{"compound": "LaF₃(0001) facet", "system": "reaction La(tfac)2* + F* + Htfac(g) → La(tfac)3* + HF(g) (tfac = trifluoroacetylacetonate) at a top La atom (originally bonded to 9 F), periodic surface cell, 1.33 nm² in area", "method": "ωB97M-V//r2SCAN+rVV10", "remark": "not checked against measurements; a state may be metastable", "reaction energy of the ligand's uptake [eV]": 0.27}
{"compound": "zinc-blende indium arsenide", "space_group": "F4̄3m", "system": "W on the In site, 1 × 10^20 defects per cm^3, each with charge +1 and 2 unpaired electrons, no phonon scattering by free carriers", "method": "r2SCAN + T-matrix and Boltzmann transport", "remark": "this method missed its lab check on dopants that give free carriers; the defect's scattering is probably a little low; leaves out scattering by the defect's spin or reorientation; the host's gap nearly or wholly closes in this functional", "mean phonon-defect scattering rate (0.5 THz) [ns⁻¹]": 0.045, "mean phonon-defect scattering rate (1 THz) [ns⁻¹]": 1.6, "mean phonon-defect scattering rate (1.5 THz) [ns⁻¹]": 17, "mean phonon-defect scattering rate (2 THz) [ns⁻¹]": 35}
{"compound": "an extra Bi atom in amorphous La2O3", "system": "charge +2, Fermi level at mid-gap, mean over cells' lowest sites", "method": "PBEsol on r2SCAN geometries", "remark": "not checked against measurements; a learned potential made the glass; an electronic state is unsure; the glass settled further in some cells; this method may prefer other sites", "solution energy (against bulk Bi) [eV]": 0.30, "solution energy (against a free Bi atom) [eV]": -2.60}
{"compound": "SiO2 on Si0.75Ge0.25(001) strained to Si", "system": "Si dangling bond (backed by two Si and one Ge, a model of the Pb1 centre) near the interface, 1.0 Å into the Si0.75Ge0.25 from interface 1, total charge 0, reaction: Si-Cl + H2O → Si-OH + HCl", "method": "HSE06 hybrid DFT", "remark": "one path at one site in one model; not checked against measurements", "energy of the initial state relative to the neutral passivated site alone and H2O in the gas [eV]": -0.13, "energy of the transition state relative to the neutral passivated site alone and H2O in the gas [eV]": 1.11, "energy of the final state relative to the neutral passivated site alone and H2O in the gas [eV]": 0.44}
{"compound": "initially bare Si(100), with buckled dimers (p(2×2)), after adding 13.5 F per nm²", "system": "one impact of a neutral 25 eV H atom, incident along the normal, aimed at a point 0.1 Å from the highest Si atom, on a line that passes 1.30 Å from F 0.8 Å above the top and 1.50 Å from F 0.6 Å above the top, slab at 0 K, depths below the host's highest atom, negative above it", "method": "r2SCAN molecular dynamics", "remark": "the pseudopotentials make the closest collision's repulsion too low; one trajectory, not a mean", "gain in potential energy (at 5.7 fs) [eV]": 2.97, "gain in potential energy (at 6.7 fs) [eV]": 0.53, "gain in potential energy (at 7.7 fs) [eV]": 0.35, "gain in potential energy (at 8.6 fs) [eV]": 0.51, "gain in potential energy (at 51.3 fs) [eV]": 2.22}
{"compound": "wurtzite gallium nitride", "space_group": "P6₃mc", "system": "Be–S complex (Be_Ga–S_N), charge 0, Cs symmetry, local vibrational mode: the 2nd highest of 5, in a phonon gap", "method": "PBEsol at r2SCAN's lattice", "remark": "its lab check passed, but had no case like this", "harmonic wavenumber [cm-1]": 445}
{"compound": "HfO2/SiO2 on Si(110)", "system": "Si dangling bond (backed by three Si, a centre of the Pb family) near the interface, 0.6 Å into the Si from interface 4, the lower (110) face of Si against SiO2", "method": "HISS", "remark": "one site in one model; shallow levels aren't counted", "stable charge with the Fermi level at the VBM of Si [e]": 1, "stable charge with the Fermi level at the CBM of Si [e]": -1}
{"compound": "W diffusion along the coincidence interface of Ru(0001) with bcc Ta(110)", "system": "commensurate 6:5 supercell, rotated 19.5°, with Ta strained 0.2%/-1.8%", "method": "RPBE", "remark": "the same calculation in r2SCAN missed its lab check; an idealized interface; metastable, as the host can rebuild around the defect", "segregation energy from its most stable site in bulk Ru (negative if bound) [eV]": -0.09}
{"compound": "amorphous In-Ga-Zn oxide (In:Ga:Zn = 1:1:2)", "system": "metal with a share of the trapped electrons at an O vacancy (charge 0)", "method": "r2SCAN meta-GGA", "remark": "such values missed their lab check; a learned potential made the glass; some sites include a lasting rearrangement of the glass", "size of the quadrupole coupling C_Q of ⁷¹Ga (mean over 22 sites where that is Ga) [MHz]": 18.6, "size of the quadrupole coupling C_Q of ⁷¹Ga (lowest of 22 sites where that is Ga) [MHz]": 7.0, "size of the quadrupole coupling C_Q of ⁷¹Ga (highest of 22 sites where that is Ga) [MHz]": 53.8, "scatter (1σ) of the size of the quadrupole coupling C_Q of ⁷¹Ga (over 22 sites where that is Ga) [MHz]": 9.6}
{"compound": "an O vacancy with added 2 H near the interface of Al2O3 on Ga-terminated GaAs(001)", "system": "0.1 Å into the amorphous Al2O3 from interface 1, the upper cation-terminated (001) face of GaAs against Al2O3", "method": "r2SCAN meta-GGA", "remark": "one site in one model; includes a wider rearrangement of the stack; a lower structure may be missing; not checked against measurements", "binding energy (positive if bound) relative to 2 free H atoms (charge +2 before and after) [eV]": 3.85, "binding energy (positive if bound) relative to 2 free H atoms (Fermi level at mid-gap of GaAs) [eV]": 3.85, "binding energy (positive if bound) relative to 2 free H atoms (Fermi level at the CBM of GaAs) [eV]": 4.24}
{"compound": "AlN(101̄0) slab with each top Al terminated by a single NH₂ and each top N by a single H", "system": "surface N atom (bonded to 2 H and Al, and to Al of the adsorbate; donating 2 H bonds to N; level with the adsorbate-free surface's top heavy atom) beside the adsorbed product of the step N-AlEt2* + N2H4 → N-AlEt(NHNH2)* + C2H6 (earlier: AlEt3 monomer binds at N-H and loses Et as C2H6), surface coverage 1.08 nm⁻²", "method": "r2SCAN ΔSCF on r2SCAN+rVV10 geometries", "remark": "its lab check passed, but had no case like this; the product may have lower forms", "core-level N 1s binding energy (from the vacuum level of the adsorbate-free surface, calibrated to one measured line) [eV]": 402.70, "core-level N 1s binding-energy shift (relative to the substrate's own line) [eV]": 1.83, "initial-state part of the N 1s shift (relative to the substrate's own line) [eV]": 0.79, "final-state (screening) part of the N 1s shift (relative to the substrate's own line) [eV]": 1.04}
{"compound": "reaction Ni(CH2CHCH2)(Cp)* → Ni(CH2CHCH2)* + (Cp)* on Si-terminated NiSi2(111) precovered with 5.2 I per nm²", "system": "slab area 1.15 × 10⁻¹⁴ cm² per cell", "method": "harmonic transition-state theory on RPBE//rev-vdW-DF2", "remark": "any barrier to entering the layer is left out; DFT didn't follow the whole path; may be too fast, as any rise to the separated fragments isn't counted", "log10 of the reaction probability per collision from the gas (300 °C, if the layer doesn't block it)": -24.1}